We ran r²SCAN with HSE06 band edges on substitutional Ta on the Zr site (Ta_Zr) in baddeleyite (O2Zr) (remark: further charges may be stable) and found that its relaxation energy for hole capture in charge state 0 is 0.72 eV, its mean phonon energy Eph for capture of a hole by the 0 charge state is 80 meV, its lower bound on the Huang–Rhys factor S for hole capture in charge state 0 is 9.0, its classical energy barrier for hole capture by multiphonon emission at charge 0 is 4.46 eV, its free-to-bound emission peak (radiative hole capture, initial q = 0) is 3.59 eV and its spectral width of the emission at T = 300 K (h⁺ capture, initial q = 0) is 0.59 eV.

We ran HSE06 on substitutional Ge on the C site (Ge_C) in zinc blende CSi and found that its relaxation energy for electron capture in charge state +1 is 0.36 eV, its mean energy of the phonons coupled to electron capture by a center of charge +1 is 84 meV, its lower bound on the Huang–Rhys factor S for electron capture in charge state +1 is 4.3, its classical ΔEb for nonradiative electron capture at charge +1 is 1.33 eV, its luminescence band maximum for radiative capture of an electron by the defect with charge +1 is 1.39 eV and its spectral width of the emission at T = 300 K (e⁻ capture, initial q = +1) is 0.43 eV.